Computed values

Crystal	Case	Functional	Remark	Result
a free-standing (101) film of 8 cation layers cut from polar orthorhombic (Pca21) ZrO2	polar axis c, with 3 NH3 taken up on each face per 37 Å² cell	r²SCAN+rVV10	not checked against measurements; it may have no barrier to the lower form; only metastable	avg. cation Bader charge, cation layer no. 1 from positive polar face 2.64 e; avg. cation Bader charge, cation layer no. 2 from positive polar face 2.66 e; avg. cation Bader charge, cation layer no. 3 from positive polar face 2.68 e; avg. cation Bader charge, cation layer no. 4 from positive polar face 2.68 e; avg. cation Bader charge, cation layer no. 5 from positive polar face 2.68 e; avg. cation Bader charge, cation layer no. 6 from positive polar face 2.69 e
slab model of the antipolar orthorhombic Pbca HfO2 (210) surface (free-standing, 5 cation layers)	indices based on a 10.0 × 5.2 × 5.0 Å unit cell, bare surfaces	r²SCAN+rVV10	not checked against measurements	mean QTAIM charge of the cations in cation plane 1 from the surface with the higher vacuum level 2.58 e; mean QTAIM charge of the cations in cation plane 2 from the surface with the higher vacuum level 2.65 e; mean QTAIM charge of the cations in cation plane 3 from the surface with the higher vacuum level 2.66 e; mean QTAIM charge of the cations in cation plane 4 from the surface with the higher vacuum level 2.64 e; mean QTAIM charge of the cations in cation plane 5 from the surface with the higher vacuum level 2.58 e